First-principles data

We ran WC on the neutral Va_Pd defect in Ga2LiPd in Fm-3m (32-atom supercell) and found that its density of states within about 0.4 eV of the Fermi level is 0.271 states/eV per atom.

When C14 Fe2Nb is calculated with DFT-PBE (remark: doubtful), the density of states within about 0.4 eV of the Fermi level is 1.253 states/eV per atom, the spin polarisation near the Fermi level is 2.15 % and the largest spin moment on one atom is 1.038 μB.

We ran DFT-r2SCAN on NbW3S8 in Pmm2 and found that its density of states within about 0.4 eV of the Fermi level is 0.216 states/eV per atom.

We ran DFT-r2SCAN on CoFe2O4 in Fd-3m and found that its density of states within about 0.4 eV of the Fermi level is 0.953 states/eV per atom, its spin polarisation near the Fermi level is 11.26 % and its largest spin moment on one atom is 3.133 μB.

We ran DFT-PBE on the neutral Va_Au defect in Au2Pd in I4/mmm (27-atom supercell) and found that its density of states within about 0.4 eV of the Fermi level is 0.479 states/eV per atom.

We ran revTPSS on the Au_Cu defect in AgCuSn in I4/mmm (25% Au doping) and found that its density of states within about 0.4 eV of the Fermi level is 0.330 states/eV per atom.

We ran DFT-PBE on the neutral Va_Si defect in Si2TaTi in Cmmm (32-atom supercell) and found that its density of states within about 0.4 eV of the Fermi level is 0.630 states/eV per atom.

We ran optB86b-vdW on Zr2NbMoN4 in Pmm2 and found that its density of states within about 0.4 eV of the Fermi level is 0.383 states/eV per atom.

We ran DFT (LDA) on the P_N defect (next to 5 Ti and 1 Zr) in ordered Zr0.25Ti0.75N in Cmmm (site fraction 1/16) and found that its density of states within about 0.4 eV of the Fermi level is 0.425 states/eV per atom.

When TaMoN2 in P-6m2 is calculated with DFT-PBE, the density of states within about 0.4 eV of the Fermi level is 0.428 states/eV per atom.

We ran DFT-PBE on the neutral Va_Ge defect in simple cubic Ge in Pm-3m (32-atom supercell) and found that its density of states within about 0.4 eV of the Fermi level is 0.467 states/eV per atom.

We ran DFT-PBEsol on Co8Nb3 in C2/m and found that its density of states within about 0.4 eV of the Fermi level is 1.202 states/eV per atom, its spin polarisation near the Fermi level is -39.46 % and its largest spin moment on one atom is 0.882 μB.

We ran rSCAN on CGeSi2 in P-4m2 and found that its density of states within about 0.4 eV of the Fermi level is 0.165 states/eV per atom.

We ran DFT-PBE on Ti4O5 in I4/m and found that its density of states within about 0.4 eV of the Fermi level is 0.459 states/eV per atom.

When the neutral Ti_Pt defect (next to 3 S and 3 Se) in Pt2S2Se4Ti in P3m1 (36-atom supercell) is calculated with GFN1-xTB (tight binding), the density of states within about 0.4 eV of the Fermi level is 0.832 states/eV per atom.

When Ga3LaPd in I-4m2 is calculated with DFT (LDA), the density of states within about 0.4 eV of the Fermi level is 0.432 states/eV per atom.

We ran DFT-PBEsol on the neutral As_Ni defect in ordered NiAs0.5Sb0.5 in P-6m2 (32-atom supercell) and found that its density of states within about 0.4 eV of the Fermi level is 0.577 states/eV per atom.

We ran PBE+D3 on the Ge_Si defect (next to 1 C) in CSi7 in P-43m (site fraction 1/28) and found that its density of states within about 0.4 eV of the Fermi level is 0.087 states/eV per atom.

When ordered PtGe0.5Si0.5 in Pm is calculated with DFT-PBEsol, the density of states within about 0.4 eV of the Fermi level is 0.266 states/eV per atom.

When Li3LaAg4 in Im-3m is calculated with PW91, the density of states within about 0.4 eV of the Fermi level is 0.459 states/eV per atom.

We ran DFT-PBE on HgMnO3 in Pm-3m (remark: doubtful) and found that its density of states within about 0.4 eV of the Fermi level is 0.347 states/eV per atom and its spin polarisation near the Fermi level is 58.67 %.

When As substituting for S (next to 1 Mo and 2 Ti) in TiMo2TaS8 in Pmm2 (1 in 32) is calculated with r2SCAN+D3(BJ)-ATM, the density of states within about 0.4 eV of the Fermi level is 0.453 states/eV per atom.

We ran DFT-PBEsol on the Sn_Mg defect (site 2 of 7) in BaGaMg14 in Amm2 (7.14% Sn doping) and found that its density of states within about 0.4 eV of the Fermi level is 0.480 states/eV per atom.

When a neutral Ti vacancy in TiZrN2 in P4/mmm (32-atom cell) is calculated with DFT-PBE, the density of states within about 0.4 eV of the Fermi level is 0.414 states/eV per atom.